Q: What does DFT-PBEsol give for the (111) surface of RhNi3 (Pm-3m) (6.2 Å film)?
A: The density of states N(E) averaged over approximately E_F ± 0.2 eV is 1.682 states/eV per atom, the spin polarization near the Fermi level is -55.94 % and the max. atomic spin moment m_s is 0.871 μB.

Q: What does DFT-HSE06 give for monoclinic Pt5Sn (C2/m, No. 12)?
A: The density of states N(E) averaged over approximately E_F ± 0.2 eV is 0.586 states/eV per atom.

Q: What does DFT-r2SCAN give for the (110) surface of Ta3Au (P4/mmm) (4.8 Å film)?
A: The density of states N(E) averaged over approximately E_F ± 0.2 eV is 0.956 states/eV per atom.

Task: estimate the r2SCAN+rVV10 result for the (10-10) surface of PdSn (P63/mmc) (14.1 Å film).
Answer: density of states N(E) averaged over approximately E_F ± 0.2 eV 0.512 states/eV per atom